DFT results

With PBE0-D3(BJ)//ωB97X-D3(BJ), we obtain for the gas-phase dissociative ionization e⁻ + Cu(acac)(CNMe) → Cu(acac)⁺ + CNMe + 2 e⁻ (CNMe: methyl isocyanide, acac: acetylacetonato) (remark: not checked against measurements; the double hybrid and the other functionals disagree) a thermochemical onset at 0 K of 9.34 eV.